According to r2SCAN meta-GGA, K$_{4}$Au$_{4}$SeS$_{3}$ (Pm, #6) has a calculated density of 4.898 g/cm^3, a mean nearest-neighbour distance of 2.610 Å, a unit cell dimension a of 5.899 Å, a b of 6.135 Å, a c-axis lattice parameter of 10.49 Å and a conventional-cell β of 90.63 °.